Computed values

Calculations on the aqueous reaction step H3PO4 + Mo(O)2(OH)(NHMo(O)2(OH)) → P(O)(OH)2(OMo(O)2(OH)) + Mo(O)2(OH)(NH2) (undissociated solutes at 1 mol L⁻¹ in pure water, no explicit solvent molecules) with PBE0-D3(BJ)/SMD//B3LYP-D4 (remark: checked against only a few measurements) yield a Gibbs free energy change for the reaction at 25 °C of -52.8 kJ mol⁻¹.

With DLPNO-CCSD(T)/CBS//B3LYP-D4 plus ωB97M-V/SMD solvation, we obtain for CH3C(O)OOH + Si(OH)3(PH2) → CH3COOH + Si(OH)3(OPH2) (in water) (undissociated solutes at 1 mol L⁻¹ in pure water, no explicit solvent molecules) (remark: checked against only a few measurements) a Gibbs free energy change for the reaction at 25 °C of -412.6 kJ mol⁻¹.